DFT results

ZnAl4GeN6 in Cm, monoclinic, neutral zinc antisite on the aluminum site (Zn_{Al}) (site 2 of 2), 36-atom cell
functional: DFT (r2SCAN)
total magnetization of the cell: 1 μB
largest single-site spin moment (m_max): 0.191 μB

Ruddlesden–Popper Sr3Ti2O7 in I4/mmm, tetragonal, substitutional molybdenum on the strontium site (Mo_{Sr}) (12-fold site), 16.7% Mo
functional: r²SCAN+rVV10
computed energy separation between the highest filled and lowest empty states: 0.269 eV

La2ZnN2 in I4/mmm, P substituting for N, 1 in 10
functional: DFT (r2SCAN)
lattice parameter a: 3.826 angstrom
unit-cell parameter c: 12.90 angstrom
mean dopant–nearest-neighbour distance: 2.184 angstrom
relative change in volume per atom: 4.395 %

ordered Ga0.8Al0.2As in Cm, monoclinic, neutral arsenic-site vacancy (V_{As}) (site 3 of 5), 30-atom cell, from the pure elements
functional: DFT (PBEsol)
energy of formation: 3.30 eV

YCu3P2 (11-20) surface in P-3m1, trigonal, 7.9 Å film
functional: hybrid DFT (HSE06)
remark: doubtful: it includes the strain energy of another functional's geometry
specific surface energy: 0.99 J/m^2

Ta2Ti3WMo10 in Pmmm, orthorhombic
functional: rev-vdW-DF2
remark: doubtful: it includes the strain energy of another functional's geometry
formation energy: -0.13 eV atom⁻¹

CsYMnBr6 (11-20) surface in P312, trigonal, 7.0 Å film
functional: DFT (PBEsol)
specific surface energy: 0.10 J/m^2

B20 PtAl, substitutional silicon on the platinum site (Si_{Pt}), 12.5% Si
functional: hybrid DFT (HSE06)
DOS within ~0.4 eV of E_F: 0.210 states/eV per atom